DFT results

ErPb7S8 in I4/mmm, far pair | MACE-MPA-0 (machine-learned potential) | E(pair) − E(isolated defects) 0.769 eV
Ni2PtW(100) surface in I-4m2, No. 119, 7.3 Å film | vdW-DF-C09 | DOS within ~0.2 eV of EF 0.799 states/eV per atom
IrCr(11-20) surface in P-6m2, No. 187, 9.3 Å film | TM | DOS within ~0.2 eV of EF 0.930 states/eV per atom
Mo2WS5Te in Cm, No. 8, two-dimensional structure, 2 layers | r2SCAN+D3(BJ) | me* 0.50 m₀
MoW2(100) surface in I4/mmm, No. 139, 11.0 Å film | PBEsol | DOS within ~0.2 eV of EF 0.924 states/eV per atom
TaTi2C3 in P-3m1, N substituting for C (next to 3 Ta and 3 Ti), 1 in 12 | r2SCAN+SOC | substitutional energy -1.4 eV
SnLaO in P4/nmm, No. 129, carbon incorporated on the oxygen sublattice (C_O), 1 in 8 | HSE06 | substitutional energy 8.4 eV
hexagonal-diamond Ge, substitutional beryllium dopant (Be_Ge), 25% Be | r²SCAN | computed electronic gap between occupied and empty levels 0.000 eV
Y2ScCu3 in P4/mmm, neutral Y vacancy, 24-atom cell, from the pure elements | PBEsol (remark: doubtful) | E_f 2.2 eV
W8Mo in I4/mmm | r2SCAN+SOC (remark: doubtful: it includes the strain energy of another functional's geometry) | E_form 0.0 eV atom⁻¹
KTbS2 in R-3m, (11-20) surface, 8.0 Å film | PBEsol | maximum local spin moment 5.874 Bohr magnetons
Zr2Si in I4/mcm, No. 140, aluminum incorporated on the zirconium sublattice (Al_Zr), 1 in 16 | PBEsol | substitutional energy 1.3 eV
Ge3SiC in C2/m, No. 12, phosphorus incorporated on the carbon sublattice (P_C), 1 in 6 | r²SCAN | a-axis lattice constant 12.07 Å | cell length b 3.778 Å | length of lattice vector c 9.103 Å | average distance from the dopant site to its nearest neighbor 1.839 Å | relative change in volume per atom 2.955 %
HgMgTe2(11-20) surface in P3m1, No. 156, 4.6 Å film | TM | electron affinity (EA) 3.3 eV
GaAl3Sb3As in R3m, No. 160, neutral gallium vacancy defect (Vac_Ga), 32-atom cell, from the pure elements | PBEsol | E_f 2.5 eV
Al4GaInAs6 in P3m1, No. 156, selenium incorporated on the arsenic sublattice (Se_As) (site 1 of 6), 1 in 24 | HSE06 | computed max. energy gap near EF 1.090 eV | computed electronic gap between occupied and empty levels 0.000 eV
MoNbSSe3 in Pmm2, No. 25, neutral selenium-on-sulfur antisite defect (Se_S), 24-atom cell, from the pure elements | r²SCAN (remark: doubtful: it includes the strain energy of another functional's geometry) | E_f 0.4 eV
PtHf2Se3Te3, two-dimensional structure | HSE06 | electron affinity (EA) 4.4 eV
NbFeCo4 in F-43m, neutral Fe-on-Nb antisite, 24-atom cell | r²SCAN | mean radial displacement of the defect's first coordination shell (positive outward) -0.035 Å | maximum displacement of a host atom from its unrelaxed position 0.036 Å
In2Ni3Co3 in Fmmm, No. 69 | PBEsol | volumetric mass density 9.635 g cm⁻³ | average nearest-neighbor distance ⟨dNN⟩ 2.577 Å | a-axis lattice constant 7.274 Å | cell length b 7.302 Å | length of lattice vector c 7.561 Å | average distance from Ni to its 12 nearest neighbors 2.609 Å
PdRb2N2O4Cl2 in Cmce, No. 64, neutral copper in an interstitial position (Cu_i), 44-atom cell | HSE06 | computed electronic gap between occupied and empty levels 1.118 eV | net spin magnetization integrated over the cell 1 Bohr magnetons | maximum local spin moment 0.267 Bohr magnetons
CuAg2PO4 in P1, No. 1, neutral silver vacancy defect (Vac_Ag) (5-fold site), 32-atom cell | LDA+U | computed electronic gap between occupied and empty levels 0.000 eV
MgBaS2O8 in R-3, No. 148 | PBEsol | me* 0.49 m₀
AgTiZr, (100)-oriented film, about 9 Å thick, with Cu for the outermost Ag | LDA | DOS within ~0.2 eV of EF 1.215 states/eV per atom | near-EF spin polarization 7.88 % | maximum local spin moment 0.836 Bohr magnetons
Rh3Ir7(100) surface in C2/m, No. 12, 13.5 Å film | r²SCAN | average nearest-neighbor distance ⟨dNN⟩ 2.635 Å | geometric slab thickness excluding atomic radii 11.97 Å | minimum interatomic distance 2.600 Å
CrMg2SrN4(010) surface in Pmn2_1, No. 31, 11.2 Å film | r2SCAN+rVV10 | surface energy 1.3 J/m²
Au4Ag7Sb in C2/m, neutral N interstitial, 36-atom cell | HSE06 | DOS within ~0.4 eV of EF 0.217 states/eV per atom
ZrCuScSe4 in Imma, No. 74, yttrium incorporated on the scandium sublattice (Y_Sc), 1 in 4 | HISS | computed max. energy gap near EF 0.966 eV | computed electronic gap between occupied and empty levels 0.966 eV
CaLa3Se4 in Cmmm, neutral La vacancy (site 2 of 2), 32-atom cell | r²SCAN | mean radial displacement of the defect's first coordination shell (positive outward) -0.002 Å | maximum displacement of a host atom from its unrelaxed position 0.065 Å
In2BiTe in Cmcm, (001) surface, 6.1 Å film | PBEsol (remark: doubtful) | DOS within ~0.2 eV of EF 0.426 states/eV per atom
NbTaC2 in R3m, No. 160 | r²SCAN | a-axis lattice constant 3.118 Å | length of lattice vector c 16.23 Å | volumetric mass density 10.86 g cm⁻³ | average nearest-neighbor distance ⟨dNN⟩ 2.212 Å | minimum interatomic distance 2.171 Å
VAgSrTe3(010) surface in P2_1/m, No. 11, 6.3 Å film | PBEsol+DMFT | max. long-lived d moment (PM state) 2.579 Bohr magnetons | max. d-shell μ_inst 2.892 Bohr magnetons